Formula & Symmetry & Theory & Result \\
\hline
Ca3C3Se & P3m1 & r²SCAN + spin-orbit coupling & valence-band spin-splitting energy 0.00 meV; conduction band spin-splitting energy 0.00 meV \\
K2ZrTeS2 & Cmcm & r²SCAN + spin-orbit coupling & valence-band spin-splitting energy 0.00 meV; α (VB spin splitting) 0.00 eV Å; conduction band spin-splitting energy 0.00 meV; spin-splitting coefficient α_CB 0.00 eV Å \\
TlSrF5 & C2/c & r²SCAN + spin-orbit coupling & valence-band spin-splitting energy 0.00 meV; α (VB spin splitting) 0.00 eV Å; conduction band spin-splitting energy 0.00 meV; spin-splitting coefficient α_CB 0.00 eV Å \\
KN2SO2F5 & P2_1/m & r²SCAN + spin-orbit coupling & valence-band spin-splitting energy 0.00 meV; α (VB spin splitting) 0.00 eV Å; conduction band spin-splitting energy 0.00 meV; spin-splitting coefficient α_CB 0.00 eV Å \\
K2Se5S4 & P1 & r²SCAN + spin-orbit coupling & valence-band spin-splitting energy 31 meV; conduction band spin-splitting energy 8 meV; spin-splitting coefficient α_CB 0.09 eV Å \\
LaSc3Se6 & P21/m & r²SCAN + spin-orbit coupling & valence-band spin-splitting energy 0.00 meV; α (VB spin splitting) 0.00 eV Å; conduction band spin-splitting energy 0.00 meV; spin-splitting coefficient α_CB 0.00 eV Å \\
CsTc(O2)2NCl & P2_12_12_1 & r²SCAN + spin-orbit coupling & valence-band spin-splitting energy 2 meV; conduction band spin-splitting energy 29 meV \\
La2CuP2O & C2/m & r²SCAN + spin-orbit coupling & valence-band spin-splitting energy 0.00 meV; α (VB spin splitting) 0.00 eV Å; conduction band spin-splitting energy 0.00 meV; spin-splitting coefficient α_CB 0.00 eV Å \\